Calculated properties

Cd4Hg2SeS5 (P3m1), biaxially strained by +3% in the (11-20) plane by DFT-PBE -> E(ε) − E(0) 12.07 meV atom⁻¹, mean biaxial stress (tension positive) 2.333 GPa
zinc-blende aluminium phosphide (F-43m) by DFT-PBE -> hole effective mass (harmonic mean over directions) 0.347 m₀
yttrium oxytelluride (I4/mmm) by DFT (r2SCAN) -> average volume per atom 19.1 Å³/atom
Cu3In (P-3m1), under 4 GPa by WC (remark: doubtful) -> density of electronic states g(E) within roughly 0.2 eV on either side of the Fermi level 0.292 states/eV per atom
SnSbBr (P3m1) by DFT (LDA) -> Fermi-surface average of vF 4.336 10⁵ m/s
tantala (I4/mmm) by DFT-PBE -> mass density 5.443 g/cm3, ⟨dNN⟩ 1.922 Å, a-axis length 5.292 Å, cell length c 9.628 Å, minimum nearest-neighbour distance for Ta 1.899 Å; vs experiment: Ta2O5 (orthorhombic): density = 8.02 g/cm³ (theoretical density)
Ga2Al2SbPAs2 (Aem2) by DFT (LDA) -> electron effective mass m* 0.14 m₀
Ni4SiGe3 (Pm), biaxially strained by -2.25% in the (010) plane by DFT-PBEsol -> density of electronic states g(E) within roughly 0.2 eV on either side of the Fermi level 0.263 states/eV per atom, E(ε) − E(0) 6.477 meV atom⁻¹, mean biaxial stress (tension positive) -3.530 GPa
TaSiC2 (R3m) by PET-OMat-S (machine-learned potential) (remark: without LO-TO splitting) -> ω_max(Γ) 721 cm⁻¹
AlInGa2S6 (R3), +1.8% shear strain between [0001] and [1-100] by HSE06@PBE (remark: doubtful: the step to a band edge, which was taken from another method's bands, may not hold here) -> computed band gap 1.86 eV
Ag3Sb (P-6m2), +2% biaxial strain in (0001), no Poisson relaxation by DFT-PBE (remark: doubtful) -> density of electronic states g(E) within roughly 0.2 eV on either side of the Fermi level 0.362 states/eV per atom, Fermi-surface average of vF 9.435 10⁵ m/s
Al3V3N8 (Pm), +1.5% biaxial strain in the (100) plane, other dimensions held by DFT-PBEsol (remark: doubtful) -> electron effective mass m* 1.28 m₀
GeSi3 (P3m1), under uniaxial strain of +1.6% in the [0001] direction by PBE0@PBE -> computed band gap 1.55 eV
Al2B4N5P (Cm), biaxially strained by +0.8% in the (001) plane by rev-vdW-DF2 -> E(ε) − E(0) 1.346 meV atom⁻¹, mean biaxial stress (tension positive) 2.240 GPa
Ir8GeSi7 (Cm) by DFT-PBEsol -> mass density 13.18 g/cm3, ⟨dNN⟩ 2.411 Å, a-axis length 12.44 Å, unit-cell edge length b 6.614 Å, cell length c 5.532 Å, β (conventional cell) 90.02 deg
khatyrkite (Al2Cu), under 6 GPa by r2SCAN+D4 -> density of electronic states g(E) within roughly 0.2 eV on either side of the Fermi level 0.303 states/eV per atom
Hf2AgCd (P4mm) by DFT-PBE (remark: without LO-TO splitting) -> ω_max(Γ) 156 cm⁻¹
HfZr2O6 (C2), under uniaxial strain of -1.2% in the [100] direction by DFT-PBEsol -> electron effective mass m* 0.64 m₀
Ti3Ta3Al2C4 (P3m1) by MACE-MPA-0 (machine-learned potential) -> elastic tensor component C44 139.9 GPa
Hf3TiS8 (P2/m), on the lattice of Hf3ZrS8 by PBE+D3(BJ) -> ⟨dNN⟩ 2.502 Å, average distance from the Ti site to its 6 nearest neighbors 2.460 Å
PdAu2In3 (Cmmm), biaxially strained by -3% in the (100) plane by DFT-PBEsol (remark: doubtful) -> E(ε) − E(0) 15.00 meV atom⁻¹
Sn2GeSi (P-4m2), at 6 GPa by DFT-PBEsol -> lowest zone-center optical phonon frequency (negative if imaginary) 35.77 cm⁻¹
SnSi3O8 (C2), -2.4% biaxial strain in the (001) plane by DFT-PBEsol -> average volume per atom 14.9 Å³/atom
AuSbPBr (P3m1) by r2SCAN+D4 -> computed band gap 0.00 eV
Be2Ta (Fd-3m), at 12 GPa by r2SCAN+SOC (remark: without LO-TO splitting) -> ω_max(Γ) 710 cm⁻¹
Nb2WRuO8 (Cmm2) by PET-OMat-S (machine-learned potential) -> lowest zone-center optical phonon frequency (negative if imaginary) 114.2 cm⁻¹
VCr2AlO6 (R3), -1% biaxial strain in the (0001) plane by r2SCAN+rVV10 (remark: not the ground state) -> highest spin moment of any atom 2.457 Bohr magnetons
hexagonal close-packed lanthanum by revPBE+D3(BJ) -> lowest zone-center optical phonon frequency (negative if imaginary) 23.14 cm⁻¹
silicon dioxide (Fddd), biaxially strained by +1% in the (001) plane by non-SCC DFTB (tight binding) -> E(ε) − E(0) 1.101 meV atom⁻¹, mean biaxial stress (tension positive) 1.349 GPa
PbSnO2Se (I4mm) by PBE+D3(BJ) -> average volume per atom 18.1 Å³/atom
lithium indium sulfide (R3m) by PET-OMat-S (machine-learned potential) -> ΔHf -0.87 eV per atom
Ag3Cl2Br (P-6m2) by revPBE+D3(BJ) -> electron effective mass m* 0.24 m₀